[hybrid DFT (HSE06)] MgCu2HfTe4 in I-42m (remark: doubtful): conduction-band effective mass = 0.45 m_0
[optB88-vdW] LiVPtHg in F-43m (remark: doubtful): conduction-band effective mass = 0.42 m_0
[r2SCAN+D3(BJ)] Hf3PtS2Se6 in P2/m: conduction-band effective mass = 0.52 m_0
[DFT (r2SCAN)] Mg4Mo3WN8 in Imm2, under biaxial strain of -2% in the (001) plane: conduction-band effective mass = 0.58 m_0
[TASK] GaAl7P2As6 in Pm, under biaxial strain of +1% in the (100) plane: conduction-band effective mass = 0.37 m_0
[rVV10] Ge2H6Zn in P21/c: conduction-band effective mass = 0.43 m_0
[DFT (r2SCAN)] BeHg2Zn2S5 in C2221: conduction-band effective mass = 0.18 m_0
[r2SCAN+rVV10] ZnSnSSe in P63mc: conduction-band effective mass = 0.43 m_0
[hybrid DFT (HSE06)] alpha-PbO, uniaxial strain ε = +2% along [100]: conduction-band effective mass = 0.32 m_0
[vdW-DF3-opt2] MgCd2HgS4 in I-42m, +1.6% strain along [100], no Poisson relaxation: conduction-band effective mass = 0.13 m_0
[rSCAN] Cs4Au2AsP in Amm2: conduction-band effective mass = 0.43 m_0
[r2SCAN+D3(BJ)] C2HgN2Se2 in C2/m: conduction-band effective mass = 0.71 m_0
[WC] CsInS2 in R-3m, in the CsScS2 lattice (remark: doubtful): conduction-band effective mass = 0.35 m_0
[HSE06+D3(BJ)] C10H10Br2N2 in P-1, 3 GPa: conduction-band effective mass = 1.77 m_0
[hybrid DFT (HSE06)] CuAlS2 in P42/m, in the CuAlSe2 lattice (remark: doubtful: a control may not isolate what it is meant to, or may not be quite as described): conduction-band effective mass = 0.75 m_0; vs experimental value: unstrained CuAlS2 (I-42d): electron mass 0.12 m_e (single crystal, exciton reflectivity analysis)
[MS-PBEl] LiS in P63/mmc, under biaxial strain of +4.5% in the (0001) plane: conduction-band effective mass = 0.67 m_0
[DFT-PBEsol] AgHF2 in P63/mmc, under biaxial strain of +1.6% in the (0001) plane: conduction-band effective mass = 0.55 m_0
[optB88-vdW] InB2N3 in P63/m: conduction-band effective mass = 0.30 m_0
[rev-vdW-DF2] SnSi2O6 in C222, under biaxial strain of +2.4% in the (001) plane: conduction-band effective mass = 0.59 m_0
[DFT (r2SCAN)] LaAgTiO4 in P4/nmm: conduction-band effective mass = 0.71 m_0
[DFT-PBEsol] MgSnZn2O4 in Pmm2: conduction-band effective mass = 0.58 m_0
[DFT (r2SCAN)] Rb8AgAuBr6 in Immm, in the Cs8AgAuBr6 lattice: conduction-band effective mass = 0.61 m_0
[hybrid DFT (HSE06)] Li4Cl2IBr in I-4: conduction-band effective mass = 0.45 m_0
[DFT-PBEsol] Sr3NiO4 in R-3c, in the Ba3NiO4 lattice (remark: doubtful): conduction-band effective mass = 4.16 m_0
[r2SCAN+rVV10] Ge3SiC4 in P-6m2, uniaxial strain ε = +2% along [11-20]: conduction-band effective mass = 0.37 m_0
[rev-vdW-DF2] SiSe2 in I4/mcm: conduction-band effective mass = 0.53 m_0
[DFT (r2SCAN)] NaPb4Ta3O12 in Im-3m, in the NaBa4Ta3O12 lattice: conduction-band effective mass = 0.29 m_0
[r2SCAN+D3(BJ)] CBr4 in I-42m, at 1 GPa: conduction-band effective mass = 1.07 m_0
[WC] Mg2InVO6 in R3: conduction-band effective mass = 1.00 m_0
[DFT-PBEsol] Ir4Bi4TeS3 in R3: conduction-band effective mass = 0.37 m_0
[rVV10] C6Cl4S4 in P21/c, +2.4% strain along [001], no Poisson relaxation: conduction-band effective mass = 1.47 m_0
[mBJ] Mg3WN4 in C2/m, +1% biaxial strain parallel to (001), zero out-of-plane strain: conduction-band effective mass = 1.60 m_0